First-principles data

Formula, System, Method, Remark, "Relative energy of the parent bulk polymorph, referenced to bulk monoclinic P21/c [meV per cation]"
isolated slab with 6 metal-atom layers built from bulk P42/nmc Hf0.5Zr0.5O2 in the (110) orientation, "indexed on a 3.6 × 3.6 × 5.2 Å cell, Hf and Zr in alternate planes, 1×2 cell, bare, held to its symmetry", one-shot HSE06 on r2SCAN+rVV10 orbitals and geometries, not checked against measurements, 125.9
isolated slab with 8 metal-atom layers built from bulk P42/nmc HfO2 in the (100) orientation, "indexed on a 3.6 × 3.6 × 5.2 Å cell, with 4 H2O taken up on each face per 37 Å² cell", one-shot HSE06 on r2SCAN+rVV10 orbitals and geometries, not checked against measurements, 155.5
"freestanding ZrO2 membrane with (011) faces and 3 cation layers, derived from the centrosymmetric Pbcn polymorph", "indexed on a 5.0 × 5.6 × 5.2 Å cell, bare", PBEsol on r2SCAN+rVV10 geometries, not checked against measurements, 159.5